{"compound": "1T-TiS2", "space_group": "P-3m1", "system": "+1.2% shear strain between [1-100] and [11-20]", "method": "r2SCAN+rVV10", "remark": "doubtful: the gap is so narrow that the bands may be crossed or inverted", "computed electronic band gap [eV]": 0.06, "experiment": "unstrained TiS2 (C6, P-3m1): optical gap 0.7 eV (298 K, Ti1+xS2, x near 0)"}
{"compound": "ordered Mg0.6Zn0.4Se", "space_group": "I-4m2", "system": "+2% uniaxial strain along [110]", "method": "HISS", "computed electronic band gap [eV]": 3.38}